crystal, case, theory, remark, EA [eV]
GaSe, "sheet, on the lattice of GaS", HSEsol, -, 3.4
BSb, freestanding sheet, GGA-PBE, -, 4.2
GeBiSbTe4, "freestanding sheet, isotropic in-plane strain of +2%", WC, doubtful, 4.6
InSbS3, "freestanding sheet, using the BiSbS3 cell parameters", GGA-PBE, doubtful, 5.4
Sn3Se4S2, "freestanding sheet, -2% in-plane uniaxial strain perpendicular to the shortest lattice vector", HSE06@PBE, -, 5.0
GeBiGaSe4, freestanding sheet, HSE06@PBE, -, 4.6
WSSe, freestanding sheet, GGA-PBE, doubtful, 4.1
ordered W0.5Mo0.5Te2, freestanding sheet, PBE0@PBE, -, 2.9
NbReS4, "sheet, +1.6% biaxial strain in its plane", r²SCAN, -, 4.9
Hf3S4Se2, freestanding sheet, GGA-PBE, -, 5.0
ordered W0.5Mo0.5Se1.5Te0.5, "freestanding sheet, uniaxial strain εxx = +1.5%, x ∥ shortest lattice vector", HSE06@PBE, doubtful, 3.6
TiSnTeSSe2, freestanding sheet, rSCAN, -, 5.6
Bi2Te3, sheet, GGA-PBEsol, -, 4.4
SnS2, freestanding sheet, HSE06@PBE, -, 5.0
ordered MoS0.5Se1.5, "freestanding sheet, isotropic in-plane strain of +0.75%", rSCAN, doubtful, 4.5
WTe2, sheet, GGA-PBE, -, 3.7
Bi4Se3Te3, sheet, WC, doubtful, 4.7
WSeTe, freestanding sheet, DFT-LDA, -, 3.9
GaCl3, "sheet, on the lattice of ScCl3", GGA-PBEsol, -, 4.5
Sn3GeO4, sheet, GGA-PBE, -, 2.7
Pb2NBr, freestanding sheet, HSE, -, 4.6
W2MoS3Se3, "sheet, -1.2% uniaxial strain in its plane, at right angles to a shortest lattice vector", GGA-PBE, doubtful, 3.5
ordered Sn0.5Si0.5S0.5Se1.5, freestanding sheet, revPBE, doubtful, 5.5
ZrAsBr, freestanding sheet, HSE, doubtful, 4.2
MoTe2, sheet, PW91, -, 3.9
Bi2InSbTe6, "freestanding sheet, isotropic in-plane strain of +1%", rSCAN, doubtful, 4.6
TaReS4, freestanding sheet, GGA-PBE, -, 4.4
SnBiInTe4, "freestanding sheet, isotropic in-plane strain of +0.75%", HSE06@PBE, doubtful, 4.5
H2CdO2, "freestanding sheet, isotropic in-plane strain of +2%", r²SCAN, -, 1.9
Hf2PtS5Se, "freestanding sheet, +1% in-plane uniaxial strain perpendicular to the shortest lattice vector", HSE06@PBE, doubtful, 4.6
BiGaSeTe2, "freestanding sheet, using the BiSbSeTe2 cell parameters", DFT-LDA, -, 4.5
Bi2SeTe2, "freestanding sheet, +2% in-plane uniaxial strain perpendicular to the shortest lattice vector, other dimensions fixed", HSE06@PBE, doubtful, 4.9